Al5 Co1 Ir1 Ta1 in Pmm2, No. 25 was studied in PBEsol, where its density of states N(E) averaged over approximately EF ± 0.2 eV equals 0.490 states/eV per atom, its G_VRH equals 82.76 GPa, its E_VRH equals 212.0 GPa, its ν (Hill average) equals 0.281, its longitudinal wave velocity of the polycrystalline aggregate equals 5.722 km s⁻¹ and its polycrystalline transverse sound velocity equals 3.159 km s⁻¹.

Within OFR2, ordered Ge0.5625Si0.4375 in P3m1, No. 156 (remark: doubtful: it includes the strain energy of another functional's geometry) is found to have a formation energy of 0.02 eV atom⁻¹.

As2 Br1 Cl1 Sr4 in P-1, No. 2 (at 1.5 GPa) was studied in HSE06, where its average volume per atom equals 30.6 Å^3/atom.

Ag2 Be1 Ge1 S1 Te3 in P1, No. 1 (on the lattice of BeAg2SnTe3S) was studied in r2SCANh, where its strong-absorption onset (α = 10 μm⁻¹) equals 1.897 eV, its reflectance R at λ = 589 nm equals 41.27 %, its refractive index at 589 nm equals 4.002, its Im(ñ) at 589 nm equals 1.496, its refractive index at 193 nm equals 2.041 and its Im(ñ) at 193 nm equals 2.092.

Within HSE06, Te2 V1 in Pa-3, No. 205 is found to have a calculated band gap of 1.43 eV.

Within HISS, FePd3Cu in Cmcm (remark: doubtful: it relaxed to a cell whose proportions differ from the given one's by over 8%) is found to have a density of states N(E) averaged over approximately EF ± 0.2 eV of 0.249 states/eV per atom, a spin polarization around the Fermi energy of -10.93 % and a highest spin moment of any atom of 3.666 μB.

Within MACE-MPA-0 (machine-learned potential), Ag1 In1 Se1 Te1 in P1, No. 1 (P1 order with 58% unlike pairs) is found to have a G_VRH of 11.93 GPa, an E_VRH of 32.37 GPa, a highest zone-center phonon frequency of the computed cell of 181.2 1/cm, an energy difference ΔE with respect to the I212121 ordered configuration of -1.106 meV/atom, a ν (Hill average) of 0.356 and a longitudinal wave velocity of the polycrystalline aggregate of 3.101 km s⁻¹.

Within HSE06, CaIn in Pm-3m (on the lattice of CaLi) is found to have a density of states N(E) averaged over approximately EF ± 0.2 eV of 0.421 states/eV per atom, an average band velocity magnitude at EF of 11.01 10⁵ m/s, a G_VRH of 17.12 GPa, an E_VRH of 39.90 GPa, a C11 of 33.45 GPa and a C12 of 13.06 GPa.

Ti4TaC5 in I4/m was studied in PBEsol (remark: without LO-TO splitting), where its highest phonon wavenumber at q = 0 (without LO–TO splitting) equals 706 1/cm.

Within SevenNet-l3i5 (machine-learned potential), Ti3MoSe6 in R-3 (remark: without LO-TO splitting) is found to have a highest phonon wavenumber at q = 0 (without LO–TO splitting) of 263 1/cm.

MgZn2S3 in I-4m2 was studied in PBEsol, where its length of lattice vector a equals 3.848 angstrom, its unit-cell parameter c equals 16.44 angstrom, its mass density equals 3.428 g/cm^3 and its ⟨dNN⟩ equals 2.347 angstrom.

Sn3Si2GeN8 in Cm (at 5 GPa) was studied in evGW0@PBEsol, where its calculated band gap equals 2.29 eV.